Within r2SCAN+rVV10, MgMnSe2 [R3m] is found to have a principal EFG component V_zz at the Mg site of 0.124 ×10²¹ V/m², an asymmetry parameter η of the Mg EFG tensor of 0.30, a Mg quadrupolar coupling constant C_Q (absolute value) of 0.599 MHz, a position of the highest-frequency peak in the magnesium NQR spectrum of 0.177 MHz, a principal EFG component V_zz at the Mn site of -0.28 ×10²¹ V/m² and an asymmetry parameter η of the Mn EFG tensor of 0.40. Within r²SCAN, CaPdAu11 [C2/m] is found to have a principal EFG component V_zz at the Ca site of 0.91 ×10²¹ V/m², an asymmetry parameter η of the Ca EFG tensor of 0.66, a Ca quadrupolar coupling constant C_Q (absolute value) of 0.893 MHz, a position of the highest-frequency peak in the calcium NQR spectrum of 0.183 MHz, a principal EFG component V_zz at the Pd site of 4.62 ×10²¹ V/m² and an asymmetry parameter η of the Pd EFG tensor of 0.96. Within r2SCAN+rVV10, SnI4 [P-43m] is found to have a principal EFG component V_zz at the Sn site of 0.00 ×10²¹ V/m², a principal EFG component V_zz at the I site of 85.7 ×10²¹ V/m², an asymmetry parameter η of the I EFG tensor of 0.00, an I quadrupolar coupling constant C_Q (absolute value) of 1426 MHz and a position of the highest-frequency peak in the iodine NQR spectrum of 428 MHz. Within r²SCAN, SrYb(OH)2Br2 [P3m1] is found to have a principal EFG component V_zz at the Sr site of 7.32 ×10²¹ V/m², an asymmetry parameter η of the Sr EFG tensor of 0.00, a Sr quadrupolar coupling constant C_Q (absolute value) of 54.0 MHz and a position of the highest-frequency peak in the strontium NQR spectrum of 8.99 MHz. TiVRh2 [Amm2] was studied in r²SCAN, where its principal EFG component V_zz at the Ti site equals -0.56 ×10²¹ V/m², its asymmetry parameter η of the Ti EFG tensor equals 0.82, its Ti quadrupolar coupling constant C_Q (absolute value) equals 3.36 MHz, its position of the highest-frequency peak in the titanium NQR spectrum equals 0.668 MHz, its principal EFG component V_zz at the V site equals 1.33 ×10²¹ V/m² and its asymmetry parameter η of the V EFG tensor equals 0.60. CaNi6Al12 [R-3m] was studied in r²SCAN, where its principal EFG component V_zz at the Ca site equals -0.77 ×10²¹ V/m², its asymmetry parameter η of the Ca EFG tensor equals 0.00, its Ca quadrupolar coupling constant C_Q (absolute value) equals 0.760 MHz, its position of the highest-frequency peak in the calcium NQR spectrum equals 0.163 MHz, its principal EFG component V_zz at the Ni site equals 1.07 ×10²¹ V/m² and its asymmetry parameter η of the Ni EFG tensor equals 0.67. Ca2Zn3Ge [Fmmm] was studied in r²SCAN, where its principal EFG component V_zz at the Ge site equals 3.80 ×10²¹ V/m², its asymmetry parameter η of the Ge EFG tensor equals 0.08, its Ge quadrupolar coupling constant C_Q (absolute value) equals 18.0 MHz and its position of the highest-frequency peak in the germanium NQR spectrum equals 3.00 MHz. Within r2SCAN+rVV10, Cs3AuHCl [P21/m] is found to have a principal EFG component V_zz at the H site of -0.027 ×10²¹ V/m², an asymmetry parameter η of the H EFG tensor of 0.87, a H quadrupolar coupling constant C_Q (absolute value) of 0.0019 MHz, a position of the highest-frequency peak in the hydrogen NQR spectrum of 0.0018 MHz, a principal EFG component V_zz at the Cl site of 0.16 ×10²¹ V/m² and an asymmetry parameter η of the Cl EFG tensor of 0.42. Within r²SCAN, Ca8RhPt2 [Cm] is found to have a principal EFG component V_zz at the Rh site of -3.44 ×10²¹ V/m² and an asymmetry parameter η of the Rh EFG tensor of 0.95. Within r2SCAN+rVV10, Li2YScTe4 [P2/m] is found to have a principal EFG component V_zz at the Y site of -0.61 ×10²¹ V/m², an asymmetry parameter η of the Y EFG tensor of 0.19, a principal EFG component V_zz at the Sc site of -0.45 ×10²¹ V/m², an asymmetry parameter η of the Sc EFG tensor of 0.27, a Sc quadrupolar coupling constant C_Q (absolute value) of 2.40 MHz and a position of the highest-frequency peak in the scandium NQR spectrum of 0.511 MHz. Within r²SCAN, Ag2AuZn2 [Immm] is found to have a principal EFG component V_zz at the Ag site of -5.13 ×10²¹ V/m², an asymmetry parameter η of the Ag EFG tensor of 0.79, a principal EFG component V_zz at the Zn site of 4.52 ×10²¹ V/m², an asymmetry parameter η of the Zn EFG tensor of 0.35, a Zn quadrupolar coupling constant C_Q (absolute value) of 13.3 MHz and a position of the highest-frequency peak in the zinc NQR spectrum of 3.91 MHz. Within r²SCAN, Sr2Rh4SnSb3 [P-4m2] is found to have a principal EFG component V_zz at the Sr site of 1.49 ×10²¹ V/m², an asymmetry parameter η of the Sr EFG tensor of 0.59, a Sr quadrupolar coupling constant C_Q (absolute value) of 11.0 MHz, a position of the highest-frequency peak in the strontium NQR spectrum of 1.78 MHz, a principal EFG component V_zz at the Sn site of -14.2 ×10²¹ V/m² and an asymmetry parameter η of the Sn EFG tensor of 0.00. ScTaAl [P4/nmm] was studied in r²SCAN, where its principal EFG component V_zz at the Sc site equals -2.48 ×10²¹ V/m², its asymmetry parameter η of the Sc EFG tensor equals 0.00, its Sc quadrupolar coupling constant C_Q (absolute value) equals 13.2 MHz, its position of the highest-frequency peak in the scandium NQR spectrum equals 2.83 MHz, its principal EFG component V_zz at the Ta site equals -2.87 ×10²¹ V/m² and its asymmetry parameter η of the Ta EFG tensor equals 0.00. Ca2Au2Sn3 [C2/m] was studied in r²SCAN, where its principal EFG component V_zz at the Ca site equals 1.23 ×10²¹ V/m², its asymmetry parameter η of the Ca EFG tensor equals 0.25, its Ca quadrupolar coupling constant C_Q (absolute value) equals 1.22 MHz and its position of the highest-frequency peak in the calcium NQR spectrum equals 0.259 MHz. Within r²SCAN, SrCo2P4 [I4/mmm] is found to have a principal EFG component V_zz at the Sr site of -4.14 ×10²¹ V/m², an asymmetry parameter η of the Sr EFG tensor of 0.00, a Sr quadrupolar coupling constant C_Q (absolute value) of 30.5 MHz, a position of the highest-frequency peak in the strontium NQR spectrum of 5.09 MHz, a principal EFG component V_zz at the Co site of 2.39 ×10²¹ V/m² and an asymmetry parameter η of the Co EFG tensor of 0.00. HfZnGa [C2/m] was studied in r²SCAN, where its principal EFG component V_zz at the Hf site equals -18.0 ×10²¹ V/m², its asymmetry parameter η of the Hf EFG tensor equals 0.09, its Hf quadrupolar coupling constant C_Q (absolute value) equals 1468 MHz, its position of the highest-frequency peak in the hafnium NQR spectrum equals 314 MHz, its principal EFG component V_zz at the Zn site equals 2.65 ×10²¹ V/m² and its asymmetry parameter η of the Zn EFG tensor equals 0.54. NaZnMoO4(OH) [Pnma] was studied in r²SCAN, where its principal EFG component V_zz at the Na site equals 1.05 ×10²¹ V/m², its asymmetry parameter η of the Na EFG tensor equals 0.99, its Na quadrupolar coupling constant C_Q (absolute value) equals 2.64 MHz, its position of the highest-frequency peak in the sodium NQR spectrum equals 1.52 MHz, its principal EFG component V_zz at the Zn site equals -11.1 ×10²¹ V/m² and its asymmetry parameter η of the Zn EFG tensor equals 0.15. SnTe2 [P63mc] was studied in r2SCAN+rVV10, where its principal EFG component V_zz at the Sn site equals 0.87 ×10²¹ V/m² and its asymmetry parameter η of the Sn EFG tensor equals 0.00. Pb3Se2Br2 [C2/m] was studied in r2SCAN+rVV10, where its principal EFG component V_zz at the Se site equals -5.89 ×10²¹ V/m², its asymmetry parameter η of the Se EFG tensor equals 0.33, its principal EFG component V_zz at the Br site equals 7.80 ×10²¹ V/m², its asymmetry parameter η of the Br EFG tensor equals 0.38, its Br quadrupolar coupling constant C_Q (absolute value) equals 58.2 MHz and its position of the highest-frequency peak in the bromine NQR spectrum equals 29.8 MHz. ZrPtH [P4/nmm] was studied in r²SCAN, where its principal EFG component V_zz at the Zr site equals 1.42 ×10²¹ V/m², its asymmetry parameter η of the Zr EFG tensor equals 0.00, its Zr quadrupolar coupling constant C_Q (absolute value) equals 6.03 MHz, its position of the highest-frequency peak in the zirconium NQR spectrum equals 1.81 MHz and its principal EFG component V_zz at the H site equals -0.01 ×10²¹ V/m². Within r²SCAN, CsPbScF6 [P312] is found to have a principal EFG component V_zz at the Cs site of -2.13 ×10²¹ V/m², an asymmetry parameter η of the Cs EFG tensor of 0.00, a Cs quadrupolar coupling constant C_Q (absolute value) of 0.177 MHz, a position of the highest-frequency peak in the cesium NQR spectrum of 0.038 MHz, a principal EFG component V_zz at the Pb site of 14.9 ×10²¹ V/m² and an asymmetry parameter η of the Pb EFG tensor of 0.00. Y4AsSe3 [I4/mmm] was studied in r²SCAN, where its principal EFG component V_zz at the As site equals -3.09 ×10²¹ V/m², its asymmetry parameter η of the As EFG tensor equals 0.00, its As quadrupolar coupling constant C_Q (absolute value) equals 23.2 MHz and its position of the highest-frequency peak in the arsenic NQR spectrum equals 11.6 MHz. V10Mo [C2/m] was studied in r²SCAN, where its principal EFG component V_zz at the Mo site equals 1.75 ×10²¹ V/m², its asymmetry parameter η of the Mo EFG tensor equals 0.35, its Mo quadrupolar coupling constant C_Q (absolute value) equals 0.932 MHz and its position of the highest-frequency peak in the molybdenum NQR spectrum equals 0.273 MHz. BaCa2Zn3 [P4/mmm] was studied in r²SCAN, where its principal EFG component V_zz at the Ba site equals -8.52 ×10²¹ V/m², its asymmetry parameter η of the Ba EFG tensor equals 0.00, its Ba quadrupolar coupling constant C_Q (absolute value) equals 48.6 MHz, its position of the highest-frequency peak in the barium NQR spectrum equals 24.3 MHz, its principal EFG component V_zz at the Ca site equals 1.39 ×10²¹ V/m² and its asymmetry parameter η of the Ca EFG tensor equals 0.00. Within r2SCAN+rVV10, KYTe2 [R-3m] is found to have a principal EFG component V_zz at the K site of -0.86 ×10²¹ V/m², an asymmetry parameter η of the K EFG tensor of 0.00, a K quadrupolar coupling constant C_Q (absolute value) of 1.26 MHz, a position of the highest-frequency peak in the potassium NQR spectrum of 0.630 MHz, a principal EFG component V_zz at the Y site of 0.042 ×10²¹ V/m² and an asymmetry parameter η of the Y EFG tensor of 0.00. FeSe2 [Cmce] was studied in r2SCAN+rVV10, where its principal EFG component V_zz at the Fe site equals 7.39 ×10²¹ V/m², its asymmetry parameter η of the Fe EFG tensor equals 0.14, its principal EFG component V_zz at the Se site equals 6.04 ×10²¹ V/m² and its asymmetry parameter η of the Se EFG tensor equals 0.89. Within r²SCAN, La2H4Se [R-3m] is found to have a principal EFG component V_zz at the La site of 6.26 ×10²¹ V/m², an asymmetry parameter η of the La EFG tensor of 0.00, a La quadrupolar coupling constant C_Q (absolute value) of 31.2 MHz, a position of the highest-frequency peak in the lanthanum NQR spectrum of 6.68 MHz, a principal EFG component V_zz at the Se site of 1.11 ×10²¹ V/m² and an asymmetry parameter η of the Se EFG tensor of 0.00. Within r²SCAN, Mo2Cr [Cmcm] is found to have a principal EFG component V_zz at the Cr site of 0.81 ×10²¹ V/m², an asymmetry parameter η of the Cr EFG tensor of 0.87, a Cr quadrupolar coupling constant C_Q (absolute value) of 2.93 MHz and a position of the highest-frequency peak in the chromium NQR spectrum of 1.64 MHz. Within r2SCAN+rVV10, RbNbBr6 [F-43m] is found to have a principal EFG component V_zz at the Rb site of 0.00 ×10²¹ V/m², a principal EFG component V_zz at the Nb site of 0.00 ×10²¹ V/m², a principal EFG component V_zz at the Br site of 17.7 ×10²¹ V/m², an asymmetry parameter η of the Br EFG tensor of 0.34, a Br quadrupolar coupling constant C_Q (absolute value) of 132 MHz and a position of the highest-frequency peak in the bromine NQR spectrum of 67.4 MHz. SrAg2Zn2 [I4/mmm] was studied in r²SCAN, where its principal EFG component V_zz at the Zn site equals -0.88 ×10²¹ V/m², its asymmetry parameter η of the Zn EFG tensor equals 0.00, its Zn quadrupolar coupling constant C_Q (absolute value) equals 2.60 MHz and its position of the highest-frequency peak in the zinc NQR spectrum equals 0.780 MHz. Hf3Pd4Al [P4/mmm] was studied in r²SCAN, where its principal EFG component V_zz at the Pd site equals 4.13 ×10²¹ V/m², its asymmetry parameter η of the Pd EFG tensor equals 0.46, its Pd quadrupolar coupling constant C_Q (absolute value) equals 65.9 MHz, its position of the highest-frequency peak in the palladium NQR spectrum equals 19.0 MHz, its principal EFG component V_zz at the Al site equals 1.58 ×10²¹ V/m² and its asymmetry parameter η of the Al EFG tensor equals 0.00. La2NiPd3Ga2 [P3m1] was studied in r²SCAN, where its principal EFG component V_zz at the Ni site equals 4.30 ×10²¹ V/m², its asymmetry parameter η of the Ni EFG tensor equals 0.00, its Ni quadrupolar coupling constant C_Q (absolute value) equals 16.9 MHz and its position of the highest-frequency peak in the nickel NQR spectrum equals 8.43 MHz.